LiTaWO6 (Ima2) / r²SCAN / atomic volume: 16 Å³/atom
tetragonal RbZn<sub>2</sub>Sb<sub>2</sub> (I4/mmm) / PBE / net spin moment: 0.0 μ_B/atom
trigonal NaBiCd<sub>2</sub>Se<sub>4</sub> (P-3m1) / r²SCAN / ε<sub>∞</sub> (r2SCAN): 7.76
orthorhombic CsNaZrS<sub>3</sub> (Cmcm) / r2SCAN+rVV10 / density: 3.34 g/cm³ / formation energy ΔE<sub>cp</sub> relative to the most competing phases: 37 meV per atom / cohesive energy (E<sub>coh</sub>): 4.57 eV atom⁻¹